Calculated properties

the first transition state in the aqueous cleavage of the Si-O bond of Si(OH)3-OPO(OH)2 (a cluster model of phosphosilicate glass) by two HF, 3 further explicit waters, etchant at 1 mol/L, its parts already together, associative path; at this point: Si-F forms and H transfer by B3LYP-D4/C-PCM → length of the Si–O bond to the leaving group 1.669 Å, abs(ν_imag) 188 cm^-1, Si-F distance (forming bond) 2.172 Å, angle between the forming bond and the leaving-group bond 82 °
In-Ga-Zn oxide (amorphous, 2:1:3 metal atomic ratio), O atom (neighbours Ga at 1.91 Å (which has 4 O), In at 2.16 Å (6 O), In at 2.19 Å (6 O), In at 2.30 Å (6 O)), pristine structure from quench run 6, 1 eV line broadening, absolute energy scale set by the measured peak of ZnO by r2SCAN with half a core hole (remark: not checked against measurements; a learned potential made the glass) → O K-edge absorption cross section at the 1st of 2 peaks 0.81 Mb, X-ray absorption cross-section σ at the 2nd of 2 O K-edge peaks 1.13 Mb
germanium-doped 2H-WS₂ (P63/mmc) at a doping level of 7.7×10²⁰ atoms/cm³ (2.08% S-site substitution), bulk vdW solid, neutral dopant array, undoped-host lattice parameters from r2SCAN+rVV10, site point group 3m, SOC off by TASK on r2SCAN+rVV10 geometries (remark: not checked against measurements; another form is close in energy, and other methods may prefer it) → spin magnetic moment per dopant atom 1.99 Bohr magnetons, local magnetic moment of Ge 0.30 Bohr magnetons, magnetic moment on the ligands of Ge 0.89 Bohr magnetons
fluorite CaF₂, interstitial Au (Auᵢ) by DD-RSH-CAM → nearest-neighbor Au-F distance (charge state +1) 2.40 Å
amorphous Ga-Zn mixed oxide with a molar Ga-to-Zn ratio of 1:5, O atom (bonded to 1 Ga and 2 Zn; 3.68 Å from the defect) at an O vacancy with one H 2.5 Å away (charge -1; as H on metal; the missing O was bonded to 1 Ga and 3 Zn; the metals nearest to the vacant site are Ga at 1.6 Å, Zn at 1.6 Å, Zn at 1.7 Å, Zn at 2.5 Å and Ga at 3.2 Å) by DFT (r2SCAN) (remark: such values missed their lab check; a learned potential made the glass; metals trap two of the electrons, and in HSE06 such forms are almost never as stable as charge +1) → ¹⁷O quadrupole coupling constant (C_Q) 5.25 MHz, quadrupolar asymmetry parameter η_Q 0.65
HfO2 [Pca21], Si on Hf's site next to Zr on Hf's site, charge -1, C1 symmetry, atom: the defect's Si, with 3 O as neighbours by DFT (r2SCAN) → largest wavenumber from the one-atom partial Hessian (rest of the lattice frozen) 542 cm^-1, Einstein-oscillator wavenumber ν̃_E for one atom vibrating along its second-stiffest axis in an otherwise rigid lattice 493 cm^-1, single-atom vibrational frequency in the softest direction with all other atoms frozen 421 cm^-1
free-standing GeO₂(101) thin film (rutile, P42/mnm, 6 cation layers), 2×1 supercell, 2 HF adsorbed on each surface per 46 Å² cell by r2SCAN on r2SCAN+rVV10 geometries (remark: not checked against measurements) → surface energy γ (mean of both faces, relative to the crystal and free HF at 0 K) 0.41 J m⁻², formation energy from bulk rutile (P42/mnm) and free HF molecules at 0 K 99.9 meV per cation, average adsorption energy E_ads per HF molecule, referenced to the clean slab (negative if favourable) -1.990 eV
monoclinic ZrO2 [P21/c], Ge on Zr's site next to Y on Zr's site, charge 0, spin 1/2, about C1 symmetry, nucleus: Ge with 6 O at 1.86 to 2.02 Å, part of the defect, 2.87 Å from the atom with the most spin by hybrid DFT (HSE06) (remark: a lower, rearranged state exists; the isotropic part lacks core polarization) → ⁷³Ge A-tensor principal component with the smallest absolute value 4.95 MHz, ⁷³Ge A-tensor principal component (second largest in magnitude) 5.05 MHz, ⁷³Ge A-tensor eigenvalue of largest magnitude 5.60 MHz
alpha-Al₂O₃ [R3̄c, rhombohedral], C–vacancy complex (CO–VO), overall spin moment 1 μB when the defect charge is -1, 0 μB when it is -2, metastable arrangement when it is -1 by DFT (r2SCAN) (remark: such energies were too low in their lab check) → E_em for electron capture at q = -1 (vertical, if radiative) 1.67 eV, vertical optical transition energy for electron ionization at q = -2 4.30 eV, E_em for hole capture at q = -2 (vertical, if radiative) 2.85 eV, vertical valence-band-to-defect transition energy, initial charge -1 5.48 eV
gaseous NBr2, name: nitrogen dibromide by binary-encounter-Bethe (BEB) theory on G0W0 levels//ωB97X-D3(BJ) (remark: not checked against measurements) → total electron ionization cross section at 70 eV 10.1 Å², total electron ionization cross section at 100 eV 9.59 Å², total electron ionization cross section at 200 eV 7.34 Å², total electron ionization cross section at 500 eV 4.18 Å², total electron ionization cross section at 1000 eV 2.50 Å²
gaseous IrMeCl2, name: dichloro(methyl)iridium by binary-encounter-Bethe (BEB) theory on G0W0 levels//ωB97X-D3(BJ) (remark: not checked against measurements) → k_ion (Maxwellian electrons, k_BT = 2 eV) 4.7e-16 m³/s, k_ion (Maxwellian electrons, k_BT = 3 eV) 3.8e-15 m³/s, k_ion (Maxwellian electrons, k_BT = 5 eV) 2.4e-14 m³/s, k_ion (Maxwellian electrons, k_BT = 10 eV) 1.2e-13 m³/s
silicon dangling bond back-bonded to three silicon atoms near the interface of Al₂O₃ with Si(001), 0.9 Å into the Si from interface 1, the upper (001) face of Si against Al2O3, total charge -1, reaction: Si-H + H in a bond of the channel → bare Si + H2 by DFT (r2SCAN) (remark: one path at one site in one model; the bonds that change differ from those named; the products have a lower arrangement; only H's modes are counted; the same calculation in HSE06 missed its lab check) → ZPE correction to the forward barrier (H) -0.114 eV, zero-point energy correction to the forward activation energy, with deuterium -0.080 eV, zero-point energy correction to the reverse barrier for hydrogen -0.099 eV, ΔZPE of the reverse barrier with deuterium -0.070 eV, reaction-energy shift from zero-point motion for ¹H -0.015 eV, ΔZPE of reaction for D -0.010 eV